crystal  symmetry  case  functional  remark  result
otherwise H-terminated AlN(0001)  -  reaction AlCH3(g) + NH2* → NH(AlH(CH3))* (insertion in a surface bond) at a surface Al atom, 3/4 ML H, with an H-terminated Al neighbour, 1.00 nm² supercell  r2SCAN+rVV10  the path was followed in a higher electronic state; the surface has already gained unpaired spins; the surface rearranged as it relaxed  zero-point correction to the activation barrier (from the adsorbed state) -0.18 eV; zero-point correction to the adsorption energy before reaction 0.11 eV
amorphous InGaO_x (In/Ga = 1/5)  -  O atom (bonded to 3 Ga; 3.57 Å from the defect) at interstitial H (charge -1; as H on metal; nearest metals Ga at 1.6 Å, Ga at 2.3 Å, Ga at 2.4 Å, Ga at 2.8 Å and Ga at 3.0 Å)  LAK on r2SCAN geometries  such values missed their lab check; a learned potential made the glass; usually not the lowest form at this charge  quadrupole coupling C_Q of ¹⁷O 4.57 MHz
cubic diamond (C)  -  Al$_\text{C}$-O$_\text{C}$ associate, charge 0, spin 1/2, about Cs symmetry, nucleus: Al with 1 O at 1.71 Å and 3 C at 1.77 to 1.80 Å, part of the defect, 2.66 Å from the atom with the most spin  HSE06  the isotropic part lacks core polarization  isotropic ²⁷Al hyperfine coupling a -3.48 MHz; axial ²⁷Al hyperfine coupling b (A∥ = a + 2b) 1.26 MHz
hexagonal GaN  -  Si$_\text{Ga}$-N$_\text{i}$ associate, lowest formation energy configuration for each q  DD-r2SCAN  not checked against measurements  lowest principal value of the elastic dipole (positive if it expands the crystal) (charge 0) 3.0 eV; middle principal value of the elastic dipole (positive if it expands the crystal) (charge 0) 7.2 eV; highest principal value of the elastic dipole (positive if it expands the crystal) (charge 0) 15.6 eV
cubic BAs  F-43m, No. 216  Ti$_\text{B}$ defect, charge state -1, 2 unpaired electrons, off-site Ti resembling a vacancy-interstitial pair  PBEsol  from a small supercell, whose images affect the defect strongly; sensitive to a small gap between the defect's levels  stretching force constant between Ti and B (the 3 nearest B among the neighbors of Ti and of its starting site) 6.2 eV/Å²; stretching force constant between Ti and As (the 3 nearest As among the neighbors of Ti and of its starting site) 8.8 eV/Å²; stretching force constant between Ti and As (the 4th to 6th nearest As among the neighbors of Ti and of its starting site) 6.2 eV/Å²; stretching force constant between Ti and As (the 7th nearest As among the neighbors of Ti and of its starting site) 0.6 eV/Å²
H-terminated Ge(111) (one H per surface Ge atom)  -  etch step (*Ge)GeBr3 + HF(g) + H2O(g) → *GeH + GeBr3F(g) + H2O(g) (HF breaking the last Ge-Ge back bond, with H2O as the proton's relay), A$_{cell}$ = 1.25 nm²  r2SCAN+rVV10  this method missed its lab check on barriers; a lower path may exist  activation barrier (from the adsorbed state) 2.51 eV; transition-state energy (relative to the separated reactants) 1.62 eV; reverse barrier (from the adsorbed products) 1.65 eV
substitutional chlorine impurity (Cl_O) in amorphous In-Ga-Zn-O of composition In:Ga:Zn = 2:3:1  -  on the oxygen site formerly bound to gallium at 1.86 Å, zinc at 2.05 Å and indium at 2.10 and 2.30 Å  DD-PBE0  a learned potential made the glass; not checked against measurements; one site in one model  Fermi level, counted upwards from the conduction band minimum, at which the ion takes two electrons and parts into a neutral O vacancy and a distant ion (charge +1) -0.21 eV
Ge-O bond rupture in the SiGe-oxide model cluster Ge(OH)$_3$-OSiH$_3$ by the F⁻ anion in aqueous media  -  associative pathway, 2 additional explicit waters, etchant concentration 1 mol/L  B3LYP-D4/C-PCM  this method missed its lab check  Gibbs energy rise at 25 °C (between the two points that set ωB97M-V's barrier) 50.6 kJ/mol
amorphous InZnO_x (In/Zn = 2/1)  -  In atom (bonded to 5 O; 3.17 Å from the defect) at interstitial H (charge -1; as a hydroxyl; nearest metals Zn at 2.5 Å, In at 2.5 Å, Zn at 2.5 Å, In at 2.9 Å and Zn at 3.1 Å)  r2SCAN  such values missed their lab check, which had only other elements; a learned potential made the glass; it may ionize in a larger cell; metals trap two of the electrons, and in HSE06 such forms are almost never as stable as charge +1  quadrupole coupling C_Q of ¹¹⁵In 124 MHz; field-gradient asymmetry η 0.67
amorphous In-Ga-Zn oxide (In:Ga:Zn = 5:1:3)  -  O atom (of a hydroxyl; neighbours Zn at 2.20 Å (which has 5 O), In at 2.25 Å (6 O), In at 2.32 Å (5 O), In at 2.46 Å (6 O); H at 0.975 Å; 0.98 Å from the defect) at interstitial H (charge +1; as a hydroxyl; nearest metals Zn at 2.6 Å, In at 2.6 Å, In at 2.7 Å, In at 2.7 Å and In at 2.8 Å)  LAK on r2SCAN geometries  such values missed their lab check; a learned potential made the glass  quadrupole coupling C_Q of ¹⁷O -6.03 MHz; field-gradient asymmetry η 0.23
ZrAl  Cmcm, No. 63  chemical (antisite) disorder, long-range atomic order 0.00, ordered limit 1, random limit 0  PBEsol  the lattice partly rebuilt itself on relaxing; a cell changed shape, which a film might not allow  density of states at the Fermi level 0.74 states/(eV atom); energy above the perfect crystal 0.191 eV/atom
o-HfO$_2$  Pca2$_1$, No. 29  La$_\text{Hf}$-H$_\text{i}$ associate, charge +1, spin 1/2, about C1 symmetry, nucleus: O with 3 Hf at 2.03 to 2.15 Å, 4.54 Å from the atom with the most spin  HSE06  a lower, rearranged state exists; the electron may be partly the host's own  principal ¹⁷O hyperfine value (smallest in size) 0.47 MHz; principal ¹⁷O hyperfine value (middle in size) 0.58 MHz; principal ¹⁷O hyperfine value (largest in size) -10.5 MHz; core-polarization part of the isotropic ¹⁷O hyperfine coupling 3.02 MHz
hafnon (HfSiO$_4$)  -  F$_\text{O}$-V$_\text{O}$ associate, charge 0, spin 1/2, about Cs symmetry, nucleus: O with 1 Si at 1.63 Å and 2 Hf at 2.13 to 2.24 Å, 2.97 Å from the atom with the most spin  PBEsol on HSE06 geometries  this charge is never the stable one; the sign means little, as η is near 1  quadrupole coupling eQVzz/h of ¹⁷O -2.62 MHz
Cu substituting for Ti at the Σ3 (112)[1-10] symmetric tilt grain boundary in rock-salt TiN  -  substituting on the most compressed Ti site, one solute atom per 0.88 nm²  r2SCAN  not checked against measurements  segregation energy from a substitutional site in bulk TiN (negative if bound) 0.44 eV
hydroxylated α-Al$_2$O$_3$(0001) slab bearing 15.3 bridging OH per square nanometer of surface  -  band of the Mo-F stretch of F bonded to Mo (the lower in wavenumber of 2 such; one mode per cell) at the reacting site after the step O-H* + MoF6 → O-MoF5* + HF, 1.4 nm² per periodic cell  r2SCAN+rVV10  not checked against measurements; the product may have lower forms; less sure, as it couples to atoms that were held  infrared intensity (per cell, field normal to the surface) 6.1 km/mol
HNMe2 adsorbed on fluorinated bixbyite In2O3(111), with 10.1 F per nm²  -  intact molecule, surface coverage 0.56 nm^-2  ωB97M-V//r2SCAN+rVV10  not checked against measurements; one of several forms of this termination  adsorption energy (negative if bound) -1.82 eV
Cr monomer at a close-packed step on Au(100)  -  -  transition-state theory on RPBE with r2SCAN+rVV10's prefactor  the same calculation in r2SCAN+rVV10 missed its lab check on barriers  rate per path of descending the step by a hop (25 °C) 0.11 s⁻¹; rate per path of descending the step by a hop (100 °C) 61 s⁻¹; rate per path of descending the step by a hop (250 °C) 79000 s⁻¹; rate per path of descending the step by a hop (400 °C) 4.2e+06 s⁻¹
HfZrO$_4$  Pc, No. 7  C$_\text{O}$-Ti$_\text{Hf}$ associate, polar orthorhombic phase, Hf and Zr in alternate (001) planes, charge +1, spin 1/2, on the O site with 2 Hf and 1 Zr at a mean 2.11 Å, about C1 symmetry, nucleus: Zr with 6 O at 2.03 to 2.28 Å and 1 C at 2.59 Å, 2.59 Å from the atom with the most spin  DD-PBE0 on HSE06 geometries  hardly checked against measurements for such a metal; this charge is never the stable one; the isotropic part lacks core polarization  axial ⁹¹Zr hyperfine coupling b (A∥ = a + 2b) -9.59 MHz
Ge$_3$N$_4$  P6$_3$/m, No. 176  isostructural with β-Si$_3$N$_4$, shear plane (01-10), shear direction [0001], remaining stresses relaxed  r2SCAN  -  strain energy (at 21% shear strain) 113.5 meV/atom; strain energy (at 22.8% shear strain) 131.3 meV/atom
W monomer at a close-packed step on Nb(110)  -  -  transition-state theory on PBEsol  the same calculation in r2SCAN+rVV10 missed its lab check on barriers; the adatom is metastable, as it's lower once it enters or rearranges the surface  rate per path of hopping on the terrace (25 °C) 11000 s⁻¹; rate per path of hopping on the terrace (100 °C) 470000 s⁻¹; rate per path of hopping on the terrace (250 °C) 3.4e+07 s⁻¹; rate per path of hopping on the terrace (400 °C) 3.6e+08 s⁻¹
TiSi$_2$  Cmcm, No. 63  rhodium diffusion via vacancies, replacing titanium, paired with a titanium vacancy, with a < c < b  RPBE on r2SCAN geometries  not checked against measurements; activation energies built on it missed their lab check  migration barrier (along [100]) 3.85 eV; upper bound on the migration barrier (within the (010) plane) 4.28 eV; upper bound on the migration barrier (in all three dimensions) 5.79 eV; top of the highest hop in which the guest moves (above the lowest guest-vacancy pair) 3.85 eV
the reaction Al(C2H5)3* → Al(C2H5)2* + C2H5* on Al/Ni-terminated NiAl(110) precovered with 3.0 (EtCp) per nm²  -  1.64 nm² cell  RPBE//rev-vdW-DF2  it binds differently on the clean surface; the clean surface's cell may differ in width  energy of the transition state less that on the clean surface, both relative to the gas 1.07 eV
Ge–Si bond oxidation in Ge(SiH$_3$)(OH)F-SiH$_3$ (SiGe cluster model) by aqueous H$_2$O$_2$  -  1 M etchant, +3 explicit H2O, multi-step oxidation  ωB97M-V/SMD//B3LYP-D4  this method missed its lab check; rough, as its top isn't a saddle; ωB97M-V's barriers for Ge and SiGe are far above those from measured etch rates  Gibbs energy barrier at 25 °C (largest rise from the reactants or any minimum reached first) 73.9 kJ/mol; log10 of the Eyring rate per bond in s⁻¹ (25 °C, 1 mol/L of etchant) -0.2; log10 of the second-order Eyring rate constant per bond in L mol⁻¹ s⁻¹ (25 °C, dilute limit) -0.2
F⁻-mediated splitting of Si(OH)$_2$F-OSiH$_3$ (SiO$_2$ model cluster) at its Si–O bond under aqueous conditions  -  no added explicit water, 1 mol L⁻¹ etchant, associative reaction path  PBE0-D3(BJ)/SMD//B3LYP-D4  this method missed its lab check; with so few waters the separated reactants lie too high, so the etchant seems too reactive  Gibbs energy of the reactant complex relative to the separated reactants (25 °C) -56.1 kJ/mol; Gibbs energy of the first transition state relative to the separated reactants (Si-F forms, 25 °C) -29.4 kJ/mol; Gibbs energy of the intermediate relative to the separated reactants (adduct, 25 °C) -75.5 kJ/mol; Gibbs energy of the second transition state relative to the separated reactants (Si-O breaks, 25 °C) -10.3 kJ/mol; Gibbs energy of the product complex relative to the separated reactants (25 °C) -46.3 kJ/mol
Bi at the Σ19 (331)[1-10] symmetric tilt grain boundary in fcc Cu  -  one solute atom per 1.11 nm²  r2SCAN  this method missed its lab check  segregation energy from a substitutional site in bulk Cu (negative if bound) (most stable site) -0.94 eV
clean MgO(100) surface  -  surface Mg atom (bonded to 5 O, and to I of the adsorbate; level with the adsorbate-free surface's top heavy atom; one of 2 alike) beside intact adsorbed SiH2I2, 0.71 nm⁻² coverage  PBEsol ΔSCF on r2SCAN+rVV10 geometries  its lab check passed, but had no case like this  core-level Mg 2p3/2 binding-energy shift (relative to the substrate's own line) 0.68 eV
Mo$_3$Si  Pm-3n, No. 223  indium diffusion via vacancies, replacing molybdenum, with a molybdenum-site vacancy as its partner  optB86b-vdW on r2SCAN geometries  not checked against measurements; an upper bound; activation energies built on it missed their lab check  migration barrier (in all three dimensions) 3.34 eV; top of the highest hop in which the guest moves (above the lowest guest-vacancy pair) 3.01 eV
wurtzite InN  P6$_3$mc, No. 186  Fe$_\text{i}$ defect, q = +2, spin state 2S = 4  PBEsol  the host's gap nearly or wholly closes in this functional  on-site force constant of Fe (softest direction) 8.1 eV/Å²; on-site force constant of Fe (intermediate direction) 14.9 eV/Å²; on-site force constant of Fe (stiffest direction) 14.9 eV/Å²
N$_2$O/Mo(110) with 1.7 preadsorbed C6H5C2H5 per nm²  -  1.75 nm² cell, PhEt: ethylbenzene  r2SCAN+rVV10//rev-vdW-DF2  the same calculation in rev-vdW-DF2 missed its lab check on clean surfaces; it may split as it lands; the search may have missed a lower arrangement of the layer  adsorption energy (negative if bound) -3.27 eV
wurtzite ZnO  -  N$_\text{O}$-Na$_\text{Zn}$ associate, charge -1, spin 1/2, about C3v symmetry, nucleus: O with 3 Zn at 1.91 to 1.92 Å and 1 Na at 2.17 Å, 3.6 Å from the atom with the most spin, mean of 3 alike  DD-PBE0 on HSE06 geometries  -  isotropic ¹⁷O hyperfine coupling a -0.66 MHz; axial ¹⁷O hyperfine coupling b (A∥ = a + 2b) -0.83 MHz; quadrupole coupling eQVzz/h of ¹⁷O 3.93 MHz; net spin on the atom (in its Voronoi cell) 0.003 electrons
monoclinic ZrO$_2$(-111) hydroxylated to 4.5 bridged OH groups/nm²  -  surface O atom (bonded to 3 Zr, and to C of the adsorbate; 1.2 Å below the adsorbate-free surface's top heavy atom) beside intact adsorbed CO2, 0.75 nm⁻² coverage  r2SCAN ΔSCF on r2SCAN+rVV10 geometries  its lab check passed, but had no case like this; a bond of the surface opens  core-level O 1s binding energy (from the vacuum level of the adsorbate-free surface, calibrated to one measured line) 536.76 eV; core-level O 1s binding-energy shift (relative to the substrate's own line) 2.10 eV; initial-state part of the O 1s shift (relative to the substrate's own line) 1.29 eV; final-state (screening) part of the O 1s shift (relative to the substrate's own line) 0.81 eV
Sn substituting for W in amorphous W$_{39}$Si$_{23}$N$_{38}$  -  site-averaged  r2SCAN  not checked against measurements; a learned potential made the glass  substitution energy (against bulk Sn and bulk W) 1.45 eV